Relaxed structures from a DFT study of the gas-phase insertion Ta(CH3)3Cl2 + GeH2 → Ta(GeH2CH3)(CH3)2Cl2

They can include metastable forms and fragments. Learned potentials proposed many of the starting structures.

A free molecule (3 C, 2 Cl, 1 Ge, 11 H and 1 Ta atoms, singlet), relaxed in ωB97X-D3(BJ):
18
pbc="F F F"
Ta 0.296 0.417 0.738
C -0.049 -0.551 2.602
H 0.805 -0.439 3.289
H -0.967 -0.193 3.093
H -0.172 -1.628 2.375
C 0.605 2.518 0.607
H -0.267 3.089 0.96
H 0.756 2.741 -0.468
H 1.505 2.839 1.155
C -1.246 -1.328 -2.463
H -1.665 -0.365 -2.789
H -1.993 -1.828 -1.829
H -1.06 -1.951 -3.35
Ge 0.415 -1.047 -1.468
H 1.448 -0.391 -2.415
H 0.991 -2.429 -1.077
Cl -1.959 0.593 0.269
Cl 2.559 -0.046 0.771

The reactants' complex (3 C, 2 Cl, 1 Ge, 11 H and 1 Ta atoms, singlet), relaxed in ωB97X-D3(BJ):
18
pbc="F F F"
Ta 0.115 0.566 0.137
C 0.91 -0.973 1.429
H 0.674 -1.961 1
H 2.009 -0.864 1.428
H 0.56 -0.938 2.47
C -1.467 -0.144 -1.185
H -1.38 -1.242 -1.242
H -2.506 0.101 -0.92
H -1.268 0.249 -2.196
C 1.3 -0.482 -1.352
H 1.063 -1.552 -1.442
H 2.361 -0.383 -1.06
H 1.185 -0.009 -2.34
Cl 0.091 1.839 2.5
Cl 1.239 2.49 -0.512
Ge -2.039 1.446 1.744
H -1.417 -0.039 1.279
H -1.43 1.895 0.263
